Simulation summary

hexagonal Ti2Sn (P63/mmc, #194) | revTPSS | formation energy: -0.45 eV/atom
AlGaP2Se8 (C2) | GGA-PBEsol | hole mass (harmonic mean over directions): 0.461 m_e | shear modulus (Hill average): 13.74 GPa | Young's modulus (Hill average): 34.17 GPa | Poisson's ratio (Hill average): 0.244 | longitudinal speed of sound in a polycrystal: 3.034 km/s
Ca3PBi (P-6m2) | GGA-PBE | volume: 36.8 Å³/atom
rhombohedral Hf2Zr2GeO10 (R-3m, #166) | MACE-MPA-0 (machine-learned potential) | shear modulus (Hill average): 88.84 GPa | Young's modulus (Hill average): 236.4 GPa | elastic constant C11: 354.1 GPa | elastic constant C12: 157.4 GPa | elastic constant C13: 197.8 GPa | elastic constant C33: 280.7 GPa
orthorhombic ordered Mg0.5Zn0.5O (Cmmm, #65), under biaxial strain of +0.8% in the (001) plane | rigid-ion Morse (force field) (remark: without LO-TO splitting) | highest zone-center phonon: 701 cm-1
Hf4CN3 (Pm-3m) | r²SCAN | volume: 11.7 Å³/atom
tetragonal CuW (P4/mmm, #123) | LDA | lowest optical phonon at the zone centre (negative if imaginary): 158.3 cm⁻¹
orthorhombic ordered Hf0.25Zr0.5Ti0.25O2 (C222, #21) | GGA-PBEsol | lattice constant a: 5.557 Å | lattice constant b: 10.39 Å | lattice constant c: 5.563 Å | density: 5.552 g/cm³ | mean distance to the nearest neighbour: 2.005 Å | shortest distance from O to its first shell of neighbours: 1.959 Å
CrCo2Cu (R-3m) | GGA-PBE | magnetic moment: 0.14 μB/atom
orthorhombic SbB5P6 (Amm2, #38), with the lattice vectors of AlB5P6 | GGA-PBE | density of states within about 0.4 eV of the Fermi level: 0.276 states/eV per atom
tetragonal Ba2HfPbO6 (P4/mmm, #123) | SevenNet-0 (machine-learned potential) | formation energy: -2.57 eV/atom
trigonal TiWC (P3m1, #156), (10-10) biaxial strain, ε∥ = +2%, ε⊥ = 0 | GGA-PBEsol | density of states within about 0.2 eV of the Fermi level: 0.333 states/eV per atom | mean Fermi velocity: 2.128 10⁵ m/s | energy relative to the unstrained cell: 17.40 meV/atom | mean in-plane stress, positive in tension: 10.93 GPa
hexagonal SnTiO4 (P63, #173) | PBE+U | calculated band gap: 3.92 eV
antiperovskite Fe3GaN, non-spin-polarized | GGA-PBEsol (remark: doubtful: it includes the strain energy of another functional's geometry) | energy relative to the ferromagnetic start: -30.23 meV per Fe atom
trigonal ordered In0.5Al0.5N (P3m1, #156), ε = +3% along [0001], all other strain components zero | MACE-MPA-0 (machine-learned potential) | energy relative to the unstrained cell: 10.84 meV/atom | uniaxial stress, positive in tension: 8.666 GPa
rhombohedral perovskite LaCrO3 | GGA-PBE (remark: not the ground state) | magnetic moment: 0.60 μB/atom
tetragonal Sr2HfSnO6 (P4/mmm, #123), at 2.5 GPa | MACE-MPA-0+D3(BJ) (machine-learned potential) | volume: 13.5 Å³/atom
tetragonal PrBiTe2Cl2 (P4mm, #99), ε = +1% along [110], all other strain components zero | PBE+D3(BJ) | magnetic moment: 0.33 μB/atom
tetragonal ordered CdSe0.5S0.5 (P-4m2, #115), ε = +2% along [100], all other strain components zero | PBE+D3(BJ) | calculated smallest direct gap: 0.728 eV
tetragonal ordered Hf0.25Zr0.75SiS (I4mm, #107) | SCAN (remark: doubtful: it includes the strain energy of another functional's geometry) | formation energy: -1.33 eV/atom
ZnCdCu2F8 (Cmme) | PBE+U (remark: doubtful: it includes the strain energy of another functional's geometry) | energy relative to the I422 order: -2.351 meV/atom
CdMn3Te4 (P-3m1), +2% uniaxial strain along [11-20] | SevenNet-0 (machine-learned potential) (remark: not the ground state) | energy relative to the unstrained cell: 1.112 meV/atom | uniaxial stress, positive in tension: 0.745 GPa
rhombohedral Ba2BiTaO6 | GGA-PBE (remark: doubtful) | hole mass (harmonic mean over directions): 0.417 m_e
wurtzite CdS, under biaxial strain of +3% in the (0001) plane | Stillinger-Weber (force field) | energy relative to the unstrained cell: 18.36 meV/atom | mean in-plane stress, positive in tension: 3.788 GPa